Relaxed structures from a DFT study of a regular O atom near the interface of Al2O3 on cation-terminated In0.5Ga0.5As(001)

They can include metastable forms and reference structures, such as a clean host or a free molecule. Learned potentials proposed many of the starting structures, and made any amorphous part.

A reaction's end (Al58As48Ga28H3In28O98, charge +1), relaxed in HSE06:
263
Lattice="11.849 0 0 0 11.7451 0 0.4268 0.5867 31.418" pbc="T T T"
In 6.515 5.647 0.029
In 0.507 0.107 0.08
Ga 9.088 3.139 0.084
O 7.878 10.588 0.139
Ga 2.674 3.313 0.243
In 11.422 6.615 0.28
In 6.149 0.054 0.475
Ga 2.932 9.163 0.845
Ga 8.976 9.273 0.853
As 4.406 4.735 1.526
As 7.659 1.811 1.662
As 10.268 4.708 1.658
As 1.701 1.672 1.838
As 1.554 7.472 1.825
As 7.54 7.463 1.76
As 10.569 10.774 1.881
As 4.443 10.618 2.015
In 0.06 3.222 3.115
In 5.946 3.266 3.081
Ga 9.043 0.369 3.217
Ga 3.117 6.085 3.181
Ga 8.903 6.07 3.246
In 6.016 8.959 3.292
In 0.101 9.116 3.317
Ga 3.029 0.344 3.399
As 1.7 4.638 4.626
As 7.656 10.54 4.619
As 4.488 1.797 4.721
As 10.333 1.839 4.713
As 7.537 4.628 4.699
As 4.353 7.588 4.733
As 10.321 7.572 4.676
As 1.7 10.546 4.797
In 6.064 0.242 6.123
Ga 3.053 3.221 6.143
In 0.115 6.125 6.109
Ga 8.977 9.075 6.123
In 11.907 0.313 6.156
Ga 8.943 3.226 6.181
In 5.992 6.135 6.165
Ga 3.047 9.078 6.225
As 7.611 1.722 7.643
As 1.681 1.765 7.62
As 4.401 4.67 7.635
As 10.347 4.687 7.615
As 1.667 7.592 7.643
As 7.595 7.63 7.611
As 10.326 10.549 7.608
As 4.451 10.557 7.631
Ga 3.061 0.291 9.053
Ga 8.982 0.257 9.096
In 6.003 3.2 9.081
In 11.923 3.211 9.097
Ga 3.042 6.128 9.086
Ga 8.977 6.161 9.053
In 6.009 9.075 9.108
In 11.907 9.077 9.07
As 7.608 4.692 10.527
As 1.668 10.57 10.497
As 4.411 1.745 10.562
As 10.35 1.722 10.583
As 1.659 4.699 10.571
As 4.425 7.562 10.564
As 10.338 7.595 10.559
As 7.607 10.543 10.574
Ga 3.003 9.062 11.908
In 6.048 0.315 12.019
In 11.975 0.263 12.04
Ga 3.037 3.23 11.99
Ga 8.968 3.235 11.987
Ga 8.96 9.044 12.005
In 6.042 6.119 12.057
In 11.927 6.154 12.062
As 4.401 10.491 13.329
As 10.347 10.497 13.449
As 1.694 1.801 13.502
As 7.597 1.841 13.503
As 10.342 4.647 13.521
As 4.399 4.658 13.511
As 7.656 7.564 13.549
As 1.636 7.712 13.494
Ga 9.038 0.32 14.808
Ga 3.033 6.22 14.849
In 5.964 9.084 14.839
Ga 3.067 11.94 14.758
In 11.9 3.184 15.03
In 5.961 3.239 15.061
Ga 9.005 6.058 15.054
In 11.785 9.013 15.056
As 7.608 10.627 16.155
As 1.565 10.712 16.242
As 4.647 1.303 16.319
As 1.539 4.935 16.329
As 4.484 7.571 16.376
As 10.339 1.623 16.475
As 7.63 4.583 16.567
As 10.379 7.425 16.681
H 2.589 4.088 16.996
Ga 2.879 9.053 17.402
Ga 8.781 9.064 17.542
In 6.383 6.476 17.835
In 0.327 0.519 18.014
Ga 8.881 2.873 18.021
In 6.443 11.961 18.078
Ga 3.429 1.956 18.213
O 1.524 8.012 18.176
In 0.41 6.252 18.361
O 7.323 8.222 18.415
O 1.623 2.086 18.617
O 7.899 1.506 18.939
O 4.431 3.261 19.044
H 9.679 3.741 19.031
O 2.853 10.023 19.078
O 8.745 10.204 19.111
O 3.405 5.984 19.528
O 4.042 0.819 19.63
Al 1.381 9.013 19.598
O 5.774 10.449 19.637
O 0.738 4.645 19.751
Al 4.606 4.801 19.823
O 6.083 5.825 19.808
Al 7.219 9.357 19.789
O 11.531 9.356 19.855
O 11.653 11.781 19.943
Al 1.19 2.987 20.085
Al 10.206 10.658 20.147
Al 4.02 10.863 20.131
O 11.772 6.955 20.463
Al 4.435 2.281 20.732
Al 8.038 1.473 20.776
O 11.503 2.522 20.823
O 6.307 2.181 20.944
O 2.287 8.308 20.938
Al 3.123 6.8 20.996
O 9.601 0.501 21.125
O 2.631 2.972 21.127
O 7.174 8.251 21.203
Al 0.468 5.518 21.253
Al 11.027 8.35 21.344
O 4.803 4.027 21.439
Al 6.217 6.716 21.376
O 9.594 9.524 21.382
O 8.596 3.1 21.507
Al 11.459 0.865 21.643
O 3.211 10.617 21.775
Al 6.759 3.687 21.949
O 7.391 11.912 21.942
Al 10.327 3.291 21.954
O 2.127 5.673 21.992
O 4.57 6.928 21.989
O 4.365 1.133 22.208
O 10.977 4.918 22.244
O 1.29 0.937 22.391
O 6.964 5.448 22.369
Al 3.069 4.12 22.48
O 9.919 7.401 22.47
Al 8.516 8.561 22.498
O 0.373 9.044 22.524
Al 2.19 9.241 22.455
Al 6.045 1.06 22.665
Al 9.026 11.502 22.825
Al 2.89 12.073 22.855
O 10.907 11.428 22.997
O 11.047 2.312 23.246
O 6.569 2.681 23.385
Al 10.3 6.049 23.506
O 1.624 3.766 23.632
O 2.916 8.114 23.627
O 4.174 4.776 23.723
O 8.601 9.965 23.664
Al 1.08 2.069 23.799
Al 3.838 6.581 23.832
O 7.634 7.701 23.832
Al 11.847 10.227 23.808
O 8.891 1.168 23.965
O 1.844 10.355 24.035
Al 7.294 6.006 24.061
O 8.973 5.195 24.254
O 2.832 1.295 24.369
O 11.779 6.376 24.444
O 6.239 12.196 24.41
Al 7.39 1.772 24.63
O 5.323 6.834 24.737
Al 1.205 5.131 24.75
Al 10.346 1.704 24.931
Al 2.441 8.999 25.085
Al 8.214 8.952 25.099
O 12.123 1.469 25.24
O 11.066 9.576 25.234
Al 5.067 4.655 25.258
O 6.823 4.792 25.252
O 2.651 5.971 25.259
O 6.398 9.558 25.405
O 9.511 7.581 25.55
Al 8.567 4.162 25.728
Al 11.437 7.79 25.708
O 10.277 3.385 25.793
Al 3.727 1.476 25.901
Al 5.435 8.177 25.907
Al 6.128 11.231 25.899
O 4.653 3.039 25.978
O 7.883 2.537 26.072
O 1.282 8.339 26.2
O 3.764 8.781 26.201
O 9.784 0.523 26.3
O 1.064 4.329 26.326
O 4.62 11.83 26.556
O 8.634 9.72 26.686
Al 10.324 10.527 26.701
Al 0.771 1.07 26.849
O 4.554 5.375 26.903
Al 2.647 5.128 27.031
O 2.425 1.504 27.133
Al 11.45 3.687 27.11
O 11.171 6.592 27.057
Al 9.407 6.676 27.059
O 6.61 7.483 27.083
O 12.131 11.196 27.062
O 6.989 12.077 27.236
O 8.744 5.073 27.262
Al 8.498 1.313 27.403
Al 2.635 8.117 27.586
Al 4.876 3.686 27.747
O 11.581 2.087 27.881
O 1.949 6.481 27.983
Al 7.668 8.861 28.03
Al 5.627 6.352 28.126
O 3.127 3.832 28.215
O 10.857 9.474 28.21
O 4.202 7.583 28.383
O 6.093 9.718 28.431
Al 5.447 12.145 28.375
O 4.936 2.121 28.486
O 8.776 2.706 28.541
O 6.278 4.642 28.477
Al 12.14 6.228 28.454
O 8.895 7.491 28.467
Al 0.406 10.425 28.611
Al 8.017 4.254 28.73
O 11.779 4.517 28.699
O 2.001 9.547 28.673
Al 3.106 1.976 28.769
O 9.271 12.098 28.859
O 3.744 11.925 29.151
Al 10.638 1.393 29.254
Al 5.223 8.579 29.417
Al 10.021 8.498 29.458
O 8.475 9.537 29.502
O 11.473 7.212 29.683
O 11.807 11.77 29.727
O 6.195 7.124 29.753
Al 3.06 10.491 29.755
Al 8.097 11.185 29.795
O 1.738 2.143 29.923
O 6.538 12.043 29.851
Al 0.656 3.547 30.032
O 8.319 4.772 30.449
O 10.906 2.688 30.566
O 4.205 9.388 30.571
H 4.145 3.251 30.691
O 1.504 4.651 31.083
O 10.451 8.801 31.188
O 2.171 10.783 31.239

A reaction's end (Al58As48Ga28H3In28O98, charge +1), relaxed in HSE06:
263
Lattice="11.849 0 0 0 11.7451 0 0.4268 0.5867 31.418" pbc="T T T"
In 6.505 5.664 0.037
In 0.512 0.103 0.108
Ga 9.069 3.144 0.084
O 7.864 10.587 0.149
Ga 2.676 3.315 0.25
In 11.409 6.627 0.285
In 6.139 0.06 0.487
Ga 2.93 9.166 0.852
Ga 8.968 9.277 0.867
As 4.403 4.74 1.526
As 7.654 1.818 1.666
As 10.261 4.711 1.654
As 1.705 1.682 1.848
As 1.549 7.477 1.826
As 7.536 7.469 1.77
As 10.566 10.776 1.888
As 4.438 10.623 2.023
In 0.06 3.234 3.121
In 5.946 3.277 3.09
Ga 9.044 0.38 3.225
Ga 3.114 6.091 3.185
Ga 8.905 6.076 3.252
In 6.016 8.971 3.304
In 0.105 9.123 3.327
Ga 3.032 0.352 3.411
As 1.703 4.645 4.631
As 7.661 10.551 4.623
As 4.493 1.806 4.727
As 10.338 1.849 4.715
As 7.54 4.636 4.703
As 4.354 7.593 4.734
As 10.324 7.579 4.68
As 1.702 10.556 4.804
In 6.073 0.255 6.133
In 0.123 6.137 6.118
Ga 8.984 9.087 6.131
In 11.914 0.327 6.166
Ga 3.061 3.231 6.153
Ga 8.951 3.238 6.188
In 5.999 6.148 6.171
Ga 3.053 9.086 6.231
As 7.622 1.735 7.647
As 1.69 1.777 7.627
As 4.412 4.682 7.64
As 10.358 4.698 7.619
As 1.676 7.604 7.649
As 7.603 7.642 7.614
As 4.461 10.565 7.631
As 10.336 10.562 7.611
Ga 3.076 0.3 9.058
Ga 8.997 0.275 9.103
In 6.022 3.219 9.088
In 11.938 3.229 9.109
Ga 3.053 6.14 9.095
Ga 8.991 6.177 9.059
In 6.018 9.088 9.117
In 11.92 9.095 9.078
As 7.631 4.707 10.534
As 1.687 10.582 10.502
As 10.365 1.739 10.59
As 4.428 1.76 10.556
As 1.676 4.713 10.58
As 4.44 7.571 10.57
As 10.352 7.611 10.559
As 7.621 10.559 10.574
Ga 3.012 9.063 11.918
In 6.068 0.341 12.015
In 12.007 0.292 12.043
Ga 3.064 3.241 11.999
Ga 8.997 3.26 12.006
Ga 8.978 9.065 12.007
In 6.057 6.126 12.066
In 11.943 6.176 12.07
As 4.417 10.515 13.316
As 10.378 10.52 13.438
As 1.698 1.844 13.51
As 7.61 1.864 13.51
As 4.41 4.681 13.518
As 10.378 4.667 13.538
As 7.677 7.58 13.544
As 1.654 7.717 13.509
Ga 3.06 11.955 14.728
Ga 9.089 0.362 14.79
In 5.983 9.107 14.819
Ga 2.963 6.162 14.902
In 5.963 3.256 15.071
In 12.008 3.325 15.101
Ga 9.05 6.096 15.057
In 11.786 9.01 15.051
As 7.688 10.617 16.113
As 1.56 10.741 16.224
As 4.683 1.253 16.325
As 4.479 7.607 16.337
As 10.374 1.699 16.447
As 1.885 4.688 16.483
As 7.653 4.61 16.562
As 10.43 7.424 16.706
Ga 2.906 9.111 17.382
Ga 8.831 9.075 17.554
H 3.664 4.164 17.811
In 6.417 6.561 17.752
In 0.309 0.549 17.991
Ga 8.915 2.899 18.021
In 6.542 11.945 18.013
Ga 3.412 1.928 18.171
In 0.637 6.167 18.223
O 1.562 8.05 18.153
O 7.337 8.286 18.408
O 4.246 3.692 18.463
O 1.652 2.057 18.685
O 7.926 1.519 18.937
H 9.697 3.758 19.052
O 2.848 10.1 19.071
O 8.749 10.244 19.124
O 3.331 5.988 19.55
Al 1.382 9.038 19.57
O 5.764 10.515 19.633
O 4.04 0.973 19.69
Al 4.636 4.901 19.735
O 6.048 5.976 19.736
O 0.765 4.627 19.775
Al 7.209 9.403 19.792
O 11.541 9.38 19.864
O 11.664 11.794 19.93
Al 1.221 2.985 20.123
Al 10.221 10.662 20.145
Al 4.013 10.938 20.121
O 11.779 6.984 20.439
Al 8.055 1.382 20.767
O 11.536 2.52 20.86
O 2.29 8.332 20.912
O 6.308 1.954 20.988
Al 4.447 2.188 20.974
Al 3.075 6.806 21.006
O 9.633 0.496 21.134
O 5.045 3.917 21.119
O 2.714 3.024 21.183
Al 0.401 5.541 21.212
O 7.162 8.282 21.204
Al 11.036 8.35 21.334
Al 6.215 6.734 21.353
O 9.608 9.536 21.397
O 8.585 3.053 21.468
Al 11.475 0.848 21.626
O 3.189 10.636 21.757
Al 6.797 3.617 21.877
Al 10.315 3.267 21.956
O 2.052 5.702 22.024
O 4.548 6.897 21.972
O 7.449 11.778 21.952
O 10.939 4.911 22.222
O 4.375 1.04 22.347
O 6.96 5.416 22.307
O 1.296 0.952 22.397
Al 2.189 9.247 22.424
O 9.912 7.395 22.46
Al 8.512 8.553 22.493
O 0.382 9.032 22.542
Al 2.845 4.151 22.579
Al 6.107 0.946 22.67
Al 9.061 11.447 22.836
O 10.935 11.418 22.997
Al 2.843 12.004 22.952
O 11.018 2.311 23.274
O 6.589 2.632 23.341
Al 10.286 6.04 23.49
O 4.161 4.728 23.592
O 2.91 8.117 23.604
O 1.499 3.761 23.681
O 8.628 9.919 23.689
Al 1.021 2.04 23.828
Al 3.806 6.562 23.767
O 7.605 7.66 23.812
Al 11.849 10.214 23.817
O 8.896 1.127 23.967
Al 7.32 5.947 23.996
O 1.875 10.384 24.018
O 8.973 5.159 24.233
O 2.77 1.316 24.406
O 6.282 12.15 24.419
O 11.743 6.379 24.453
Al 7.395 1.755 24.615
O 5.254 6.769 24.73
Al 1.135 5.138 24.799
Al 10.314 1.698 24.958
Al 8.191 8.916 25.102
Al 2.446 8.991 25.071
Al 5.024 4.711 25.217
O 6.797 4.778 25.206
O 2.652 5.902 25.206
O 11.063 9.575 25.243
O 12.082 1.444 25.268
O 6.375 9.525 25.391
O 9.487 7.568 25.546
Al 8.541 4.154 25.732
Al 11.413 7.793 25.712
O 10.258 3.383 25.819
Al 3.706 1.496 25.915
O 4.604 3.08 25.948
Al 5.417 8.135 25.884
Al 6.125 11.204 25.912
O 7.869 2.525 26.057
O 1.278 8.327 26.171
O 3.756 8.759 26.191
O 9.757 0.517 26.325
O 1.033 4.335 26.365
O 4.61 11.838 26.531
O 8.611 9.707 26.681
Al 10.301 10.523 26.708
Al 0.757 1.064 26.872
O 4.528 5.392 26.901
Al 2.637 5.115 27.041
O 2.408 1.509 27.149
Al 11.419 3.679 27.145
O 11.151 6.6 27.064
Al 9.385 6.675 27.063
O 6.587 7.468 27.074
O 12.118 11.188 27.073
O 8.707 5.08 27.254
O 6.977 12.063 27.251
Al 8.474 1.317 27.424
Al 2.628 8.117 27.586
Al 4.861 3.696 27.725
O 11.562 2.077 27.902
O 1.93 6.482 27.963
Al 7.646 8.861 28.031
Al 5.601 6.358 28.135
O 3.119 3.834 28.223
O 10.839 9.47 28.207
O 4.924 2.123 28.448
O 4.181 7.585 28.397
O 6.07 9.717 28.416
Al 5.44 12.148 28.378
O 8.703 2.72 28.534
O 6.245 4.654 28.478
Al 12.125 6.228 28.46
O 8.874 7.493 28.47
Al 0.395 10.409 28.617
Al 7.98 4.27 28.736
O 11.753 4.521 28.722
O 1.997 9.544 28.668
Al 3.098 1.982 28.781
O 9.263 12.117 28.889
O 3.739 11.93 29.151
Al 10.661 1.359 29.288
Al 5.21 8.585 29.42
Al 10 8.501 29.462
O 8.457 9.547 29.494
O 11.467 7.225 29.683
O 11.814 11.746 29.743
O 6.189 7.136 29.75
Al 3.053 10.495 29.757
Al 8.085 11.193 29.809
O 1.72 2.139 29.925
O 6.522 12.045 29.859
Al 0.642 3.546 30.052
O 8.301 4.787 30.45
O 10.893 2.68 30.573
O 4.2 9.397 30.574
H 4.13 3.237 30.685
O 1.506 4.651 31.084
O 10.434 8.808 31.186
O 2.168 10.783 31.242
